RbSc3S4 [P63/mmc] / r²SCAN+rVV10 / bulk elastic modulus: 74 GPa
Er2CoGe6 [Cmce] / r²SCAN+rVV10 / bulk elastic modulus: 106 GPa